Calculated properties

## a-InGaZnO (In:Ga:Zn = 4:1:1), O atom (neighbours Ga at 1.93 Å (which has 4 O), In at 2.11 Å (5 O), In at 2.13 Å (5 O), In at 2.24 Å (6 O)), quenched structure 5, no defects, broadening of 1 eV, energy axis shifted so the ZnO peak matches experiment
LAK with a full core hole on r2SCAN geometries results
remark: not checked against measurements; a learned potential made the glass
peak cross-section of the O K-edge absorption (1st of 5 peaks): 1.04 Mb
peak cross-section of the O K-edge absorption (2nd of 5 peaks): 0.72 Mb
peak cross-section of the O K-edge absorption (3rd of 5 peaks): 0.78 Mb
peak cross-section of the O K-edge absorption (4th of 5 peaks): 0.44 Mb
peak cross-section of the O K-edge absorption (5th of 5 peaks): 0.46 Mb

## initially bare a-InGaZnO₄ after replacement of 3.4 O/nm² with F (2 F per O replaced), 1.16 nm² surface cell
r2SCAN+rVV10 results
remark: a rebuilt layer, which a real surface needn't reach; one patch of a glass that a learned potential made
mean Bader charge (added F bonded to 2 Zn): -0.74 e
mean F-Zn bond length (added F bonded to 2 Zn): 1.931 Å